First-principles data

Cs2LuP2S7 (No. 5) | r2SCAN+rVV10 | conduction-band effective mass 1.10 mₑ
Sr$_{2}$ZnBi$_{2}$ (Cmc2$_{1}$) | r2SCAN+rVV10 | elastic modulus c$_{11}$ 78.1 GPa | elastic modulus c$_{12}$ 27.4 GPa | elastic modulus c$_{13}$ 24.9 GPa | elastic modulus c$_{22}$ 59.7 GPa | elastic modulus c$_{23}$ 23.9 GPa | elastic modulus c$_{33}$ 33.4 GPa
RaIr$_{2}$As$_{2}$ (I4/mmm) | r2SCAN | ΔH$_{f}$ -0.69 eV atom⁻¹
PbCuNiF$_{6}$ (P$\bar{3}$1c) | r2SCAN+U | Ni–F nearest-neighbor distance 2.01 Å | Cu–F nearest-neighbor distance 2.02 Å | Pb–F nearest-neighbor distance 2.47 Å
TlBaNpS$_{4}$ (I4mm) | r2SCAN+rVV10 | largest sphere-integrated spin magnetisation 2.23 μ_B
Y2TeO6 (P21/c) | r2SCAN | electric field gradient (EFG) V$_{zz}$ at yttrium nuclei 9.88 ×10²¹ V/m² | EFG asymmetry parameter η at the Y site 0.57 | electric field gradient (EFG) V$_{zz}$ at tellurium nuclei 6.84 ×10²¹ V/m² | EFG asymmetry parameter η at the Te site 0.25
olivine-type NaSmGeO$_{4}$ | r2SCAN | electron effective mass m$_{n}$* (density of states) 0.45 mₑ | N$_{C}$ (300 K) 7.6e+18 cm⁻³ | energy separation between the two lowest conduction bands 1.22 eV | hole effective mass m$_{p}$* 3.3 mₑ | valence band DOS mass 6.4 mₑ | effective density of states for holes at T = 300 K 4.1e+20 cm⁻³
RbNaPtH$_{6}$ (P312) | r2SCAN | average volume per atom 15.6 Å3/atom
Ca4GeN4 (P-1) | r2SCAN | elastic modulus c$_{45}$ -16.8 GPa | elastic modulus c$_{46}$ 4.2 GPa | elastic modulus c$_{56}$ 3.8 GPa
VAgAl$_{2}$ (P4/mmm) | r2SCAN | resistivity × MFP, worst axis 40.8 ×10⁻¹⁶ Ω m²
C9H20O4S2 (P-1) | r2SCAN+rVV10 | S 3p PDOS per atom integrated over occupied states 1.7 | sulfur 3p band centre (filled states only, valence band top at zero) -5.66 eV
Sr$_{2}$MgZn$_{2}$Sn$_{2}$(PO$_{4}$)$_{4}$ (P1), Sn-119 Moessbauer spectrometry | r2SCAN | mean isomer shift δ with respect to CaSnO$_{3}$ or SnO$_{2}$ 3.22 mm/s
CaPt$_{2}$Al$_{3}$ (C2/m) | r2SCAN | plasma frequency 4.12 eV | Fermi-surface rms average of v$_{F}$ 5.96 ×10⁵ m/s | bulk resistivity × electron mean free path 18.4 ×10⁻¹⁶ Ω m² | lowest free-carrier plasma energy 2.68 eV | maximum plasma frequency 5.44 eV | resistivity scaling figure of merit ρλ for the best axis 11.4 ×10⁻¹⁶ Ω m²
Na2CeYTe4 (P2/m) | r2SCAN+rVV10 | Ce 5d PDOS per atom integrated over occupied states 1.8 | Ce 4f PDOS per atom integrated over occupied states 1.2 | cerium 4f band centre (filled states only, valence band top at zero) -0.14 eV | Y 4d PDOS per atom integrated over occupied states 1.8 | Te 5s PDOS per atom integrated over occupied states 1.7 | tellurium 5s band centre (filled states only, valence band top at zero) -10.72 eV
CaSn$_{2}$O$_{4}$ (Imma) | r2SCAN | bulk-to-shear modulus ratio 4.03 | longitudinal sound velocity 4.41 km/s | speed of sound (transverse waves) 1.90 km/s | average acoustic velocity 2.15 km/s | Debye temperature 257 K | κ$_{ph}$,min 0.74 W/(m K)
ZrAgB (R3m) | r2SCAN | reflectance at 450 nm 50 % | reflectance at 550 nm 55 % | reflectance at 633 nm 62 % | reflectance at 650 nm 63 %